DFT results

According to r2SCAN meta-GGA, CaCu$_{3}$O$_{4}$ (Cmmm) has a specific heat capacity at constant volume c$_{V}$ (T = 298 K) of 0.554 kJ/(kg K).
According to r2SCAN meta-GGA, BaAl$_{2}$Sb$_{2}$O$_{7}$ (R32) has a specific heat capacity at constant volume c$_{V}$ (T = 298 K) of 0.404 kJ/(kg K).
According to r2SCAN+rVV10, K$_{4}$ZrTe$_{4}$ (P4$_{2}$/nmc) has a specific heat capacity at constant volume c$_{V}$ (T = 298 K) of 0.289 kJ/(kg K).
According to r2SCAN meta-GGA, K$_{2}$Zn(SeO$_{3}$)$_{2}$ (R$\bar{3}$m) has a specific heat capacity at constant volume c$_{V}$ (T = 298 K) of 0.557 kJ/(kg K).
At the r2SCAN meta-GGA level, SrBi$_{2}$O$_{4}$ (I4$_{1}$) shows a specific heat capacity at constant volume c$_{V}$ (T = 298 K) of 0.265 kJ/(kg K).
At the r2SCAN+rVV10 level, As$_{2}$Te$_{2}$S (P$\bar{1}$) shows a specific heat capacity at constant volume c$_{V}$ (T = 298 K) of 0.270 kJ/(kg K).
At the r2SCAN+rVV10 level, MgGaAlTe$_{2}$Se$_{2}$ (C2) shows a specific heat capacity at constant volume c$_{V}$ (T = 298 K) of 0.304 kJ/(kg K).
According to r2SCAN meta-GGA, gamma-BiB3O6 (P21/c) has a specific heat capacity at constant volume c$_{V}$ (T = 298 K) of 0.399 kJ/(kg K).